First-principles data

rhombohedral CdCoC2O6 (space group R-3), neutral Cd-on-Co antisite defect, supercell of 40 atoms by PBEsol+DMFT -> largest persistent d-electron local moment in the paramagnet 2.858 μ_B, instantaneous d-shell moment (maximum over sites) 2.883 μ_B